Task: estimate the hybrid DFT (HSE06) result for MoF3 (R-3c, rhombohedral).
Answer: computed minimum vertical gap between the valence and conduction bands 4.11 eV

Experiment gives BaO (Fm-3m) a smallest direct gap of 3.98 eV (NaCl type, single crystal, 2 K, direct gap at X point) and a density of 6.001 g/cm³ (rock salt, 296 K, X-ray density).
Task: estimate the r²SCAN0 result for rocksalt BaO.
Answer: computed minimum vertical gap between the valence and conduction bands 4.23 eV, ρ 6.06 g/cm^3 and E_compound − E_competing phases -532 meV atom⁻¹

Task: estimate the HSE06+D3 result for Nd3GaO6 (Cmc21) (remark: 4f levels left out).
Answer: computed minimum vertical gap between the valence and conduction bands 5.59 eV

Experimentally, BeSe (F-43m) has a smallest direct gap of 5.5 eV (zincblende, direct gap at zone centre).
Task: estimate the hybrid DFT (HSE06) result for zinc-blende BeSe (F-43m).
Answer: computed minimum vertical gap between the valence and conduction bands 5.44 eV